Calculated properties

compound; system; method; remark; result
non-crystalline In–Ga–Zn oxide with [In]:[Ga]:[Zn] = 3:1:1; "In atom (bonded to 5 O; to 6 O without the defect; 3.34 Å from the defect) at interstitial H (charge +1; as a hydroxyl; nearest metals In at 2.6 Å, In at 2.6 Å, In at 2.6 Å, Ga at 2.7 Å and In at 2.8 Å)"; HSE06 on r2SCAN geometries; "such values missed their lab check, which had only other elements; a learned potential made the glass; includes a lasting rearrangement of the glass"; ¹¹⁵In nuclear quadrupole coupling constant (C_Q) -342 MHz
amorphous indium gallium oxide with an atomic In:Ga ratio of 3:1; In atom (bonded to 6 O at 2.07 to 2.35 Å), quenched structure 5, no defects; r2SCAN with semicore states; "such values missed their lab check, which had only other elements; a learned potential made the glass"; ¹¹⁵In nuclear quadrupole coupling constant (C_Q) -224 MHz
amorphous In-Zn oxide (In:Zn = 1:5); In atom (bonded to 6 O at 2.10 to 2.32 Å), defect-free, quenched sample 6; r2SCAN with semicore states; "such values missed their lab check, which had only other elements; a learned potential made the glass"; ¹¹⁵In nuclear quadrupole coupling constant (C_Q) 189 MHz
non-crystalline In–Ga–Zn oxide with [In]:[Ga]:[Zn] = 3:2:1; "In atom (bonded to 6 O; 2.64 Å from the defect) at interstitial H (charge +1; as a hydroxyl; nearest metals Ga at 2.5 Å, In at 2.6 Å, In at 2.8 Å, In at 3.1 Å and In at 3.3 Å)"; HSE06 on r2SCAN geometries; "such values missed their lab check, which had only other elements; a learned potential made the glass"; ¹¹⁵In nuclear quadrupole coupling constant (C_Q) -65 MHz
In2O3 in the amorphous phase; "In atom (bonded to 6 O; 2.68 Å from the defect) at interstitial H (charge +1; as a hydroxyl; nearest metals In at 2.4 Å, In at 2.6 Å, In at 2.7 Å, In at 2.9 Å and In at 3.0 Å)"; LAK on r2SCAN geometries; "such values missed their lab check, which had only other elements; a learned potential made the glass"; ¹¹⁵In nuclear quadrupole coupling constant (C_Q) 185 MHz
non-crystalline In–Ga–Zn oxide with [In]:[Ga]:[Zn] = 3:1:2; "In atom (bonded to 5 O and 1 H; to 6 O without the defect; 2.04 Å from the defect) at an O vacancy holding one H (charge +1; as H on metal; the missing O was bonded to 1 In and 2 Zn; nearest metals Zn at 1.9 Å, Zn at 2.0 Å, In at 2.1 Å, In at 3.3 Å and Ga at 3.4 Å)"; HSE06 on r2SCAN geometries; "such values missed their lab check, which had only other elements; a learned potential made the glass; the sign means little, as η is near 1"; ¹¹⁵In nuclear quadrupole coupling constant (C_Q) 50 MHz
amorphous indium zinc oxide with an atomic In:Zn ratio of 1:1; "In atom (with a share of the trapped electrons; neighbours O at 2.13, 2.18, 2.18 and 2.31 Å; nearest metal In at 2.78 Å; 2.52 Å from the defect) at interstitial H (charge -1; as a hydroxyl; nearest metals In at 2.5 Å, In at 2.5 Å, In at 2.7 Å, Zn at 2.8 Å and In at 2.9 Å)"; LAK on r2SCAN geometries; "such values missed their lab check, which had only other elements; a learned potential made the glass; it may ionize in a larger cell; metals trap two of the electrons, and in HSE06 such forms are almost never as stable as charge +1"; "¹¹⁵In nuclear quadrupole coupling constant (C_Q) -253 MHz; asymmetry η_Q of the quadrupole coupling tensor 0.72"
amorphous In-Ga-Zn oxide (In:Ga:Zn = 5:1:3); "In atom (bonded to 6 O; 3.91 Å from the defect) at an O vacancy holding one H (charge -1; as H on metal; the missing O was bonded to 2 In and 2 Zn; nearest metals In at 1.7 Å, In at 2.0 Å, Zn at 2.3 Å, Zn at 2.9 Å and Ga at 3.6 Å)"; HSE06 on r2SCAN geometries; "such values missed their lab check, which had only other elements; a learned potential made the glass; it may ionize in a larger cell; metals trap two of the electrons, and in HSE06 such forms are almost never as stable as charge +1"; ¹¹⁵In nuclear quadrupole coupling constant (C_Q) -217 MHz
amorphous In-Ga-Zn oxide (In:Ga:Zn = 2:1:2); "In atom (bonded to 5 O and 1 H; to 5 O without the defect; 2.03 Å from the defect) at interstitial H (charge -1; as H on metal; nearest metals In at 1.8 Å, In at 2.0 Å, Zn at 2.4 Å, Zn at 2.7 Å and In at 3.2 Å)"; HSE06 on r2SCAN geometries; "such values missed their lab check, which had only other elements; a learned potential made the glass; usually not the lowest form at this charge"; ¹¹⁵In nuclear quadrupole coupling constant (C_Q) -89 MHz
amorphous indium zinc oxide with an atomic In:Zn ratio of 1:2; "In atom (with a share of the trapped electrons; neighbours O at 2.16, 2.21, 2.24 and 2.25 Å; nearest metal Zn at 2.88 Å; 3.12 Å from the defect) at interstitial H (charge -1; as a hydroxyl; nearest metals Zn at 2.4 Å, Zn at 2.4 Å, In at 2.6 Å, In at 2.7 Å and Zn at 2.7 Å)"; LAK on r2SCAN geometries; "such values missed their lab check, which had only other elements; a learned potential made the glass; it may ionize in a larger cell; metals trap two of the electrons, and in HSE06 such forms are almost never as stable as charge +1; includes a lasting rearrangement of the glass; the sign means little, as η is near 1"; "¹¹⁵In nuclear quadrupole coupling constant (C_Q) 253 MHz; asymmetry η_Q of the quadrupole coupling tensor 0.91"
amorphous indium gallium oxide with an atomic In:Ga ratio of 1:5; "In atom (bonded to 6 O; 2.40 Å from the defect) at interstitial H (charge +1; as a hydroxyl; nearest metals Ga at 2.3 Å, In at 2.4 Å, Ga at 2.5 Å, In at 2.7 Å and Ga at 2.8 Å)"; LAK on r2SCAN geometries; "such values missed their lab check, which had only other elements; a learned potential made the glass; the sign means little, as η is near 1"; ¹¹⁵In nuclear quadrupole coupling constant (C_Q) -231 MHz
amorphous indium zinc oxide with an atomic In:Zn ratio of 5:1; "In atom (bonded to 6 O; 2.57 Å from the defect) at interstitial H (charge -1; as a hydroxyl; nearest metals In at 2.5 Å, In at 2.6 Å, In at 2.6 Å, In at 2.8 Å and In at 2.9 Å)"; r²SCAN; "such values missed their lab check, which had only other elements; a learned potential made the glass; it may ionize in a larger cell; metals trap two of the electrons, and in HSE06 such forms are almost never as stable as charge +1"; "¹¹⁵In nuclear quadrupole coupling constant (C_Q) 241 MHz; asymmetry η_Q of the quadrupole coupling tensor 0.48"
non-crystalline In–Ga–Zn oxide with [In]:[Ga]:[Zn] = 5:1:6; "In atom (with a share of the trapped electrons; neighbours O at 2.14, 2.27, 2.34 and 2.42 Å; nearest metal Zn at 2.84 Å; 1.57 Å from the defect) at an O vacancy with one H 2.5 Å away (charge -1; as H on metal; the missing O was bonded to 2 In and 2 Zn; the metals nearest to the vacant site are In at 1.6 Å, In at 1.9 Å, In at 2.5 Å, Zn at 2.5 Å and Zn at 2.8 Å)"; LAK on r2SCAN geometries; "such values missed their lab check, which had only other elements; a learned potential made the glass; it may ionize in a larger cell; metals trap two of the electrons, and in HSE06 such forms are almost never as stable as charge +1; includes a lasting rearrangement of the glass"; "¹¹⁵In nuclear quadrupole coupling constant (C_Q) -230 MHz; asymmetry η_Q of the quadrupole coupling tensor 0.73"
amorphous indium zinc oxide with an atomic In:Zn ratio of 2:1; "In atom (bonded to 6 O; 3.85 Å from the defect) at interstitial H (charge -1; as a hydroxyl; nearest metals In at 2.4 Å, In at 2.6 Å, Zn at 2.7 Å, Zn at 2.7 Å and In at 2.8 Å)"; HSE06 on r2SCAN geometries; "such values missed their lab check, which had only other elements; a learned potential made the glass; it may ionize in a larger cell; metals trap two of the electrons, and in HSE06 such forms are almost never as stable as charge +1"; ¹¹⁵In nuclear quadrupole coupling constant (C_Q) -188 MHz
amorphous indium gallium oxide with an atomic In:Ga ratio of 1:1; "In atom (bonded to 5 O; to 6 O without the defect; 2.53 Å from the defect) at an O vacancy (charge +2; the missing O was bonded to 1 In and 2 Ga; nearest metals Ga at 1.8 Å, Ga at 2.3 Å, In at 2.5 Å, In at 3.1 Å and In at 3.4 Å)"; LAK on r2SCAN geometries; "such values missed their lab check, which had only other elements; a learned potential made the glass"; ¹¹⁵In nuclear quadrupole coupling constant (C_Q) 93 MHz
a-InGaZnO4 model prepared by cooling at 3 K/ps; "In atom (bonded to 5 O; 3.59 Å from the defect) at an O vacancy holding one H (charge -1; as H on metal; the missing O was bonded to 2 In and 1 Zn; nearest metals In at 1.8 Å, In at 1.9 Å, Zn at 2.2 Å, Ga at 3.3 Å and Zn at 3.5 Å)"; HSE06 on r2SCAN geometries; "such values missed their lab check, which had only other elements; a learned potential made the glass; it may ionize in a larger cell; metals trap two of the electrons, and in HSE06 such forms are almost never as stable as charge +1"; ¹¹⁵In nuclear quadrupole coupling constant (C_Q) -104 MHz
non-crystalline In–Ga–Zn oxide with [In]:[Ga]:[Zn] = 1:3:6; "In atom (bonded to 6 O; 3.40 Å from the defect) at interstitial H (charge -1; as a hydroxyl; nearest metals Ga at 2.5 Å, Zn at 2.7 Å, Ga at 2.8 Å, Zn at 2.9 Å and In at 2.9 Å)"; LAK on r2SCAN geometries; "such values missed their lab check, which had only other elements; a learned potential made the glass; metals trap two of the electrons, and in HSE06 such forms are almost never as stable as charge +1; includes a lasting rearrangement of the glass; the sign means little, as η is near 1"; ¹¹⁵In nuclear quadrupole coupling constant (C_Q) 86 MHz
non-crystalline In–Ga–Zn oxide with [In]:[Ga]:[Zn] = 2:1:3; "In atom (bonded to 6 O; 3.88 Å from the defect) at an O vacancy with two H 3.6 and 3.9 Å away (charge +2; as one H on metal and a hydroxyl; the missing O was bonded to 1 In and 3 Zn; the metals nearest to the vacant site are Zn at 1.7 Å, Zn at 2.2 Å, Zn at 2.2 Å, In at 2.5 Å and Zn at 3.0 Å)"; HSE06 on r2SCAN geometries; "such values missed their lab check, which had only other elements; a learned potential made the glass"; ¹¹⁵In nuclear quadrupole coupling constant (C_Q) 310 MHz
non-crystalline In–Ga–Zn oxide with [In]:[Ga]:[Zn] = 4:1:1; "In atom (bonded to 5 O and 1 H; to 6 O without the defect; 1.84 Å from the defect) at an O vacancy with one H 4.2 Å away (charge -1; as H on metal; the missing O was bonded to 1 In and 2 Ga; the metals nearest to the vacant site are Zn at 1.7 Å, In at 1.8 Å, In at 2.3 Å, In at 2.4 Å and Ga at 3.5 Å)"; r²SCAN; "such values missed their lab check, which had only other elements; a learned potential made the glass; metals trap two of the electrons, and in HSE06 such forms are almost never as stable as charge +1"; "¹¹⁵In nuclear quadrupole coupling constant (C_Q) -57 MHz; asymmetry η_Q of the quadrupole coupling tensor 0.74"
non-crystalline In–Ga–Zn oxide with [In]:[Ga]:[Zn] = 10:1:1; "In atom (bonded to 5 O; 3.85 Å from the defect) at interstitial H (charge -1; as H on metal; nearest metals In at 1.7 Å, In at 2.0 Å, In at 3.1 Å, In at 3.5 Å and Ga at 3.7 Å)"; r²SCAN; "such values missed their lab check, which had only other elements; a learned potential made the glass; usually not the lowest form at this charge"; "¹¹⁵In nuclear quadrupole coupling constant (C_Q) -145 MHz; asymmetry η_Q of the quadrupole coupling tensor 0.57"
amorphous indium gallium oxide with an atomic In:Ga ratio of 1:2; "In atom (bonded to 6 O; 3.68 Å from the defect) at an O vacancy holding one H (charge -1; as H on metal; the missing O was bonded to 3 Ga; nearest metals Ga at 1.6 Å, In at 2.2 Å, Ga at 2.3 Å, Ga at 2.9 Å and Ga at 3.4 Å)"; LAK on r2SCAN geometries; "such values missed their lab check, which had only other elements; a learned potential made the glass; metals trap two of the electrons, and in HSE06 such forms are almost never as stable as charge +1; the sign means little, as η is near 1"; ¹¹⁵In nuclear quadrupole coupling constant (C_Q) 74 MHz
non-crystalline In–Ga–Zn oxide with [In]:[Ga]:[Zn] = 1:1:4; "In atom (bonded to 5 O; 3.97 Å from the defect) at an O vacancy with one H 3.0 Å away (charge -1; as H on metal; the missing O was bonded to 1 In and 2 Zn; the metals nearest to the vacant site are In at 1.5 Å, Zn at 1.7 Å, Zn at 2.6 Å, Ga at 3.1 Å and Zn at 3.1 Å)"; r²SCAN; "such values missed their lab check, which had only other elements; a learned potential made the glass; metals trap two of the electrons, and in HSE06 such forms are almost never as stable as charge +1"; "¹¹⁵In nuclear quadrupole coupling constant (C_Q) -245 MHz; asymmetry η_Q of the quadrupole coupling tensor 0.56"
amorphous indium gallium oxide with an atomic In:Ga ratio of 2:1; In atom (bonded to 6 O at 2.13 to 2.48 Å), quenched structure 6, no defects; LAK on r2SCAN geometries; "such values missed their lab check, which had only other elements; a learned potential made the glass"; ¹¹⁵In nuclear quadrupole coupling constant (C_Q) 243 MHz
amorphous In-Ga-Zn oxide (In:Ga:Zn = 1:4:1); "In atom (bonded to 6 O; 3.69 Å from the defect) at an O vacancy (charge 0; the missing O was bonded to 1 In, 2 Ga and 1 Zn; nearest metals Ga at 1.5 Å, Zn at 1.7 Å, Ga at 2.3 Å, In at 2.3 Å and Ga at 3.5 Å)"; LAK on r2SCAN geometries; "such values missed their lab check, which had only other elements; a learned potential made the glass"; ¹¹⁵In nuclear quadrupole coupling constant (C_Q) -301 MHz